crystal, symmetry, case, functional, remark, result
low-density a-InGaZnO4 (ρ = 4.75 g/cm³), -, "O atom (neighbours Ga at 1.82 Å (which has 4 O), Zn at 1.95 Å (4 O), In at 2.08 Å (5 O)), quenched, defect-free, sample ID 4, 1 eV broadening applied, energy calibrant: measured ZnO peak", LAK with a full core hole on r²SCAN geometries, not checked against measurements; a learned potential made the glass, "σ_peak (O K-edge absorption, 1st of 4 peaks) 0.98 Mb; peak absorption cross section at the oxygen K edge (2nd peak out of 4) 0.82 Mb; O K-edge XAS peak height (absolute cross section, 3rd of 4 peaks) 0.69 Mb; σ_abs at the 4th of 4 O K-edge maxima 0.55 Mb"
hydroxylated wurtzite ZnO(0001) with a bridging OH density of 5.6 × 10¹⁴ cm⁻², -, "surface O atom (bonded to H and 2 Zn; donating an H bond to O; 0.1 Å above the adsorbate-free surface's top heavy atom) beside intact adsorbed MeOH, at a coverage of 0.92/nm²", r²SCAN ΔSCF on r²SCAN+rVV10 geometries, the slab has an unscreened polarization field; the slab's own field lowers the top's lines by roughly 0.2 eV against the substrate's; a bond of the surface opens, binding energy E_b of the oxygen 1s level with respect to the vacuum level of the surface without adsorbates (calibrated to one measured line) 533.94 eV; O 1s relative binding energy (substrate line set to zero) 0.67 eV; initial-state contribution to the O 1s core-level shift relative to the substrate peak -0.26 eV
dissociation step *W(CH3)5 → *W(CH3)4 + *CH3 on the (110) facet of W, -, -, RPBE//rev-vdW-DF2, "no saddle, as the path falls straight to the products", "forward barrier on the proposed reaction coordinate, measured from the adsorbed reactant 0.00 eV"
gaseous IrCp(CO)(py)⁺, -, "doublet, cation of: carbonyl(cyclopentadienyl)(pyridine)iridium", ωB97X-D3(BJ), -, shortest Ir–C bond length (central atom to ligand) 1.896 Å; longest Ir(center)–C(ligand) distance 2.246 Å; interatomic distance d(Ir-N) 2.092 Å; ∠(C–Ir–Cp_cent) 131 °; bond angle ∠(C–Ir–N) 95 °; θ(Cp-Ir-N) 134 °
β-Ga2O3, C2/m, "Sb atom occupying a Ga lattice site, octahedral Ga site, +2 charge state, free-carrier scattering neglected, defect concentration 1×10²⁰ cm⁻³, directionally averaged", r²SCAN + T-matrix and Boltzmann transport, "this method missed its lab check on dopants that give free carriers; the defect's scattering is probably a little low; probably a little high, from the phonon mesh", reduction in lattice thermal conductivity at 300 K 9.5 %; added lattice thermal resistivity Δ(1/κ_L) at 300 K 5.6 m K/kW
attack of HF2⁻ on Si(OH)2F-CH2SiH3 (a cluster representing SiC or SiCO) with Si–C cleavage in water, -, "with 3 extra explicit water molecules and 1 M etchant, via an associative route", ωB97M-V/SMD//B3LYP-D4, this method missed its lab check; the change with temperature is unreliable, Δ‡G at 80 °C (greatest increase from the reactants or any preceding local minimum) 145.0 kJ/mol; lg(k/s⁻¹) per bond from Eyring theory at 80 °C and c(etchant) = 1 mol/L -8.6
ScCl3* + AlCl2* → AlCl3* + ScCl2* on Al3Sc(111) (Al/Sc termination), -, -, harmonic transition-state theory on r²SCAN+rVV10//rev-vdW-DF2, "the same calculation in rev-vdW-DF2 missed its lab check on barriers; the barrier may be too low, as DFT didn't follow the whole path", "log10(k_f/s⁻¹) at 200 °C, per site at unit coverages 3.4; log10(k_f/s⁻¹) at 300 °C, per site at unit coverages 5.2; log10(k_f/s⁻¹) at 400 °C, per site at unit coverages 6.4; base-10 logarithm of the per-site reverse rate constant in s⁻¹ at 300 °C and unit coverages 13.1"
NiBi2, C2/m, "r²SCAN geometry, b < c < a setting", r²SCAN+SOC, -, "ρλ product (constant mean free path, from the direction-averaged conductivity) 21.9 ×10⁻¹⁶ Ω m²"
product complex of the gas-phase abstraction Ni(tmeda)Cl2 + OH → Ni(CH3N(CH3)CH2CHN(CH3)CH3)Cl2 + H2O, -, doublet; tmeda: tetramethylethylenediamine, ωB97X-D3(BJ) (ωB97X-V for some structures), spin-contaminated, molar entropy at 298 K and 1 bar referenced to the isolated reactants -120.7 J/(mol K)
O-site Cl dopant in amorphous InGaZnO (In/Ga/Zn = 2/2/1), -, "charge -1, as a chloride ion, with two electrons trapped near it, with Cl bonded to Ga at 2.22 Å, Zn at 2.32 Å", r2SCAN, a learned potential made the glass, harmonic frequency of the defect's highest localized mode with the host clamped 314 cm^-1; Bader charge of that Cl -0.63 e
"ZrO2:Ce (Pca2₁, Ce on 6.25% of cation sites)", -, "Zr30Ce2O64 SQS supercell, one configuration, matched to the polar phase's (111) plane at 0% biaxial strain, own lowest-energy orientation", HSE06 on r²SCAN+rVV10 geometries, not checked against measurements, "energy difference from the polar Pca2_1 film, E − E_film(Pca2_1) 0.0 meV per formula unit"
"dehydrated a-SiO2 (1.4 free OH nm⁻², strained and exposed Si)", -, "aniline adsorbed, 1.45 nm² supercell", HSE06-D3(BJ)//r²SCAN+rVV10, not checked against measurements; one patch of a glass that a learned potential made; the slab has a lower form, energy change on adsorption of the intact molecule (negative if bound) -1.85 eV
gas-phase dissociative ionization e⁻ + ZnH(vinyl) → ZnH + C2H3⁺ + 2 e⁻, -, -, B2GP-PLYP-D3(BJ)//ωB97X-D3(BJ), not checked against measurements, reaction threshold energy from thermochemistry at 0 K 12.02 eV
clean Ag(111) single-crystal surface, -, "ordered monolayer of the thiol C4H10S (R-SH → RS* + ½ H2, R = butyl), 3.97 molecules/nm², 2 per cell", rev-vdW-DF2, this kind of calculation missed its lab check; without the metal adatoms that real thiolates bind; such tilts were far too large, average tail tilt angle from the surface normal 44.5 °
gas-phase reaction between SiH3CH3 and OH yielding SiH3CH2 and H2O by abstraction, -, -, PW6B95-D3(BJ)//ωB97X-D3(BJ), -, ΔH_r(T = 298 K) -63.6 kJ/mol
an O vacancy near the interface of orthorhombic Hf0.5Zr0.5O2(100) on amorphous SiO2, -, "1.8 Å into the orthorhombic Hf0.5Zr0.5O2 from interface 1, at a site bonded to 2 Hf + 1 Zr", HSE06, one site in one model; a metastable level; this method missed its lab check, ε(+1/0) − E_VBM (orthorhombic Hf0.5Zr0.5O2) 3.99 eV; transition level below conduction band of orthorhombic Hf0.5Zr0.5O2 (+1/0) 1.58 eV; (+1/0) charge transition level above the a-SiO2 VBM 4.58 eV; trap level (+1/0) below E_C of a-SiO2 2.90 eV; ε(0/-1) − E_VBM (orthorhombic Hf0.5Zr0.5O2) 5.26 eV; transition level below conduction band of orthorhombic Hf0.5Zr0.5O2 (0/-1) 0.31 eV